Compound, Symmetry, Case, Functional, Result
vanadium trialuminide, No. 221, at p = 12 GPa, PBEsol+DMFT, largest lasting magnetic moment of any d shell in the paramagnetic regime 0.604 Bohr magnetons; largest instantaneous d-electron local moment 1.939 Bohr magnetons; QP mass enhancement 1.399
ZrMnFeP2, F222, -, PBEsol+DMFT, largest lasting magnetic moment of any d shell in the paramagnetic regime 0.216 Bohr magnetons; largest instantaneous d-electron local moment 1.808 Bohr magnetons; QP mass enhancement 1.238
C₂N₂TaTi₃, No. 156, -, PBEsol+DMFT, largest lasting magnetic moment of any d shell in the paramagnetic regime 0.089 Bohr magnetons; largest instantaneous d-electron local moment 1.470 Bohr magnetons; QP mass enhancement 1.111
AlMnNiRu, No. 216, "+2.25% uniaxial deformation along [001], cell otherwise fixed", PBEsol+DMFT, largest lasting magnetic moment of any d shell in the paramagnetic regime 3.443 Bohr magnetons; largest instantaneous d-electron local moment 3.635 Bohr magnetons
AsBaRu, No. 129, -, PBEsol+DMFT, largest lasting magnetic moment of any d shell in the paramagnetic regime 0.075 Bohr magnetons; largest instantaneous d-electron local moment 1.452 Bohr magnetons; QP mass enhancement 1.061
K₃NbO₄, No. 139, -, PBEsol+DMFT, largest lasting magnetic moment of any d shell in the paramagnetic regime 0.041 Bohr magnetons; largest instantaneous d-electron local moment 1.411 Bohr magnetons
Co₄IrNi₃, No. 21, -, PBEsol+DMFT, largest lasting magnetic moment of any d shell in the paramagnetic regime 1.093 Bohr magnetons; largest instantaneous d-electron local moment 1.716 Bohr magnetons; QP mass enhancement 2.410
Cu4Ni2Sn3Sb3, R32, +1% biaxial strain in the (11-20) plane, PBEsol+DMFT, largest lasting magnetic moment of any d shell in the paramagnetic regime 0.057 Bohr magnetons; largest instantaneous d-electron local moment 0.947 Bohr magnetons; QP mass enhancement 1.076
nickel gallium sulfide, No. 12, -1.5% [010] uniaxial strain, PBEsol+DMFT, largest lasting magnetic moment of any d shell in the paramagnetic regime 1.766 Bohr magnetons; largest instantaneous d-electron local moment 1.843 Bohr magnetons
Cr₆N₂PdPt, No. 225, -, PBEsol+DMFT, largest lasting magnetic moment of any d shell in the paramagnetic regime 1.054 Bohr magnetons; largest instantaneous d-electron local moment 2.311 Bohr magnetons; QP mass enhancement 2.162
quaternary Heusler CoMnNiSn, -, +0.5% biaxial strain parallel to (001), PBEsol+DMFT, largest lasting magnetic moment of any d shell in the paramagnetic regime 3.618 Bohr magnetons; largest instantaneous d-electron local moment 3.753 Bohr magnetons
Pt₂RhSn, No. 123, -1.2% [110] uniaxial strain, PBEsol+DMFT, largest lasting magnetic moment of any d shell in the paramagnetic regime 0.122 Bohr magnetons; largest instantaneous d-electron local moment 1.202 Bohr magnetons; QP mass enhancement 1.107
NiPd₄, No. 71, constrained to the Rh₄Ni lattice, PBEsol+DMFT, largest lasting magnetic moment of any d shell in the paramagnetic regime 0.664 Bohr magnetons; largest instantaneous d-electron local moment 1.055 Bohr magnetons; QP mass enhancement 1.640
VZn₃, No. 221, -, PBEsol+DMFT, largest lasting magnetic moment of any d shell in the paramagnetic regime 0.752 Bohr magnetons; largest instantaneous d-electron local moment 2.198 Bohr magnetons; QP mass enhancement 1.720
Al₂RuTi, No. 216, -, PBEsol+DMFT, largest lasting magnetic moment of any d shell in the paramagnetic regime 0.000 Bohr magnetons; largest instantaneous d-electron local moment 1.614 Bohr magnetons
Fe₂MnNi, No. 139, "+2% (001) biaxial strain, out-of-plane dimension fixed", PBEsol+DMFT, largest lasting magnetic moment of any d shell in the paramagnetic regime 1.999 Bohr magnetons; largest instantaneous d-electron local moment 2.761 Bohr magnetons; QP mass enhancement 3.535